A freestanding sheet of orthorhombic Sb2S3 (Pnma, no. 62) (1L) was studied in PBE+D3, where its CBM effective mass equals 0.21 m_0.
orthorhombic ordered Sn0.5Si0.5O2 (C2221, no. 20) was studied in PBEsol, where its CBM effective mass equals 0.54 m_0.
Within PBE+D3(BJ), cubic ordered AlAs0.25Sb0.75 (P-43m, no. 215) is found to have a CBM effective mass of 0.17 m_0.
monoclinic ordered Mg0.125Cd0.125Zn0.75O (Cm, no. 8) was studied in r2SCAN, where its CBM effective mass equals 0.20 m_0.
Within PBE+D3, Rb4Cl3F (Pm-3m) is found to have a CBM effective mass of 0.46 m_0.
monoclinic CaCdCl4 (C2/m, no. 12) was studied in PBE+D3(BJ), where its CBM effective mass equals 0.49 m_0.
Within LDA, monoclinic AlGa2B3P6 (Cm, no. 8) (remark: doubtful) is found to have a CBM effective mass of 0.33 m_0.
MgCd3Zn4O8 (P3m1) was studied in PBEsol, where its CBM effective mass equals 0.10 m_0.
monoclinic Ga3PAsSb (Cm, no. 8) was studied in r²SCAN+D3(BJ), where its CBM effective mass equals 0.05 m_0.
MgZnSn2O6 (R3) was studied in LDA, where its CBM effective mass equals 0.22 m_0.
Within PW91, BaSrTi2O6 (I4mm) is found to have a CBM effective mass of 0.61 m_0.
Within PBE+D3(BJ), a freestanding sheet of rhombohedral ordered GaSe0.5S0.5 (R3m, no. 160) (3L) is found to have a CBM effective mass of 0.18 m_0.
rhombohedral Ba2HF3 (R3m, no. 160) was studied in PBE+D3(BJ), where its CBM effective mass equals 0.93 m_0.
Within PBEsol, triclinic ordered In2Te1.5S1.5 (P1, no. 1) is found to have a CBM effective mass of 0.13 m_0.
Within r²SCAN+D3(BJ), a sheet of GaSe (C2/m) (2 layers) is found to have a CBM effective mass of 0.33 m_0.
monoclinic ZnTiAs2S8 (C2, no. 5) was studied in LDA (remark: doubtful: the gap is so narrow that the bands may be inverted), where its CBM effective mass equals 1.08 m_0.